When C4 Ti4 V1 [C2/m] is calculated with r2SCAN, the net spin moment is 0.00 Bohr magnetons per atom.

When As1 Nb1 O5 [P-1] (compare: structure) is calculated with PBEsol, the band gap calculated with the PBEsol functional is 2.14 eV.

We ran HSEsol on Al1 Be2 Li1 S4 [Pc] and found that its ΔHf is -1.29 eV per atom.

When As1 Sc1 Te1 [Pnma] is calculated with r2SCAN, the volume per atom is 22.5 Å³ per atom.